NiCu₄(101̄1) (space group R3̄m), t_film = 4.3 Å by MACE-MPA-0 (machine-learned potential) => surface energy 1.63 J/m²
ScB₂N₃(110) (space group C2/m), t_film = 7.6 Å by DFT-PBE => surface energy 1.20 J/m²
ordered In₀.₅Al₀.₅Bi(112̄0) (space group R3̄m), t_film = 6.4 Å by DFT-PBE => surface energy 0.41 J/m²
HfZrO4 (space group Pc), (010) surface, 5.0 Å film by SCAN (remark: doubtful: it includes the strain energy of another functional's geometry) => surface energy 1.86 J/m²
TiMo₂(010) (space group Fmmm), t_film = 4.6 Å by DFT (LDA) (remark: doubtful: it includes the strain energy of another functional's geometry) => surface energy 2.85 J/m²
Mo₂N(101̄0) (space group P6₃/mmc), t_film = 7.5 Å by DFT-PBE => surface energy 2.59 J/m²
Zn2Ti3O8 (space group R-3m), (0001) surface, 14.1 Å film by rigid-ion Morse (force field) => surface energy 0.69 J/m²
PtGe₄(101) (space group P4/nbm), t_film = 7.6 Å by rev-vdW-DF2 => surface energy 0.72 J/m²
CsCl-type RuSi (space group Pm-3m), (110) surface, 16.5 Å film by SevenNet-0 (machine-learned potential) => surface energy 0.66 J/m²
BaTa₂O₆(100) (space group Pbam), t_film = 9.1 Å by SevenNet-l3i5+D3(BJ) (machine-learned potential) => surface energy 0.99 J/m²
CoNiGeSi(010) (space group Pmc2₁), t_film = 17.7 Å by DFT-PBE => surface energy 1.90 J/m²
θ-Al2O3 (space group C2/m), (001) surface, 16.4 Å film by DFT-PBE (remark: doubtful: it includes the strain energy of another functional's geometry) => surface energy 1.80 J/m² [experimental value: Al2O3 (phase not stated): mean surface energy 0.905 J/m² (polycrystal)]